{"formula": "RuCoSi2", "sg": "P21", "xc": "MACE-MPA-0 (machine-learned potential)", "lowest zone-centre optic mode frequency (negative when imaginary) [cm-1]": 135.0}
{"formula": "GeSb2SeTe3", "sg": "R3m", "xc": "DFT-LDA", "lowest zone-centre optic mode frequency (negative when imaginary) [cm-1]": 40.33}
{"formula": "YSc2AlN4", "sg": "Cm", "xc": "DFT (PBEsol)", "lowest zone-centre optic mode frequency (negative when imaginary) [cm-1]": 178.6}
{"formula": "ordered Mo0.75W0.25Si2", "sg": "Immm", "xc": "PET-MAD-S 1.6 (machine-learned potential)", "lowest zone-centre optic mode frequency (negative when imaginary) [cm-1]": 180.4}
{"formula": "InNbP2Br2", "sg": "Pm", "xc": "SevenNet-0+D3(BJ) (machine-learned potential)", "lowest zone-centre optic mode frequency (negative when imaginary) [cm-1]": 24.82}
{"formula": "Pb5S4Te", "sg": "C2/m", "xc": "PET-OMat-S (machine-learned potential)", "lowest zone-centre optic mode frequency (negative when imaginary) [cm-1]": 12.02}
{"formula": "HfZrTiN3", "sg": "Imm2", "xc": "PET-OMat-S (machine-learned potential)", "lowest zone-centre optic mode frequency (negative when imaginary) [cm-1]": 137.1}
{"formula": "Al2NP", "sg": "R-3m", "xc": "DFT (PBE)", "lowest zone-centre optic mode frequency (negative when imaginary) [cm-1]": 178.8}
{"formula": "Ge3C", "sg": "P3m1", "xc": "DFT-LDA", "lowest zone-centre optic mode frequency (negative when imaginary) [cm-1]": 64.25}
{"formula": "KLaTi2O6", "sg": "I-42m", "xc": "DFT (PBEsol)", "lowest zone-centre optic mode frequency (negative when imaginary) [cm-1]": -38.35, "average high-frequency dielectric constant": 6.652, "long-wavelength refractive index n_∞ averaged over polarisation directions": 2.579}
{"formula": "CoAg", "sg": "P-6m2", "xc": "SevenNet-l3i5 (machine-learned potential)", "lowest zone-centre optic mode frequency (negative when imaginary) [cm-1]": 90.72}
{"formula": "NiAsP", "sg": "Pca2_1", "xc": "DFT (PBEsol)", "lowest zone-centre optic mode frequency (negative when imaginary) [cm-1]": 125.9}